At the r2SCAN meta-GGA level, C₂Hf₃Zn (P6₃/mmc) shows a magnetic moment of 0.00 Bohr magnetons per atom. According to PBE0, HfO₄Si (I4₁/amd) has a calculated min. direct gap of 8.40 eV, a calculated band gap with SOC of 8.02 eV, a crystal density of 6.94 g/cm3 and a decomposition energy ΔEd (compound minus competing phases) of -24 meV per atom. Measurements on HfO4Si (I41/amd) find a density of 6.95 g/cm³ (zircon type (hafnon), synthetic). Measurements on HfO4Si (amorphous) find a band gap of 6.0 eV. According to HSE06 hybrid DFT, Ca2SnTcO6 (P21/c) has a magnetic moment of 0.00 Bohr magnetons per atom. According to r2SCAN meta-GGA, HfFeCu2 (R3m) has a crystal density of 10.88 g/cm3, a decomposition energy ΔEd (compound minus competing phases) of 32 meV per atom, a cohesive energy of the solid of 4.86 eV/atom and a DOS at the Fermi level of 0.59 per eV per atom. According to r2SCAN+U, Cu8GeSi3O16 (C222) has a crystal density of 5.30 g/cm3 and a decomposition energy ΔEd (compound minus competing phases) of 44 meV per atom. According to r2SCAN meta-GGA, InV₃ (Cmcm) has a formation energy of 0.01 eV/atom. At the r2SCAN+U level, O₅VZr₂ (Cc) shows a largest local moment of 2.15 μB, a μ0M of 0.00 T and a lowest energy among non-FM spin configurations, referenced to FM of -20 meV per magnetic atom. According to r2SCAN meta-GGA, Cl₄Cu₂FK (P1̄) has a volume per atom of 23.6 Å^3/atom.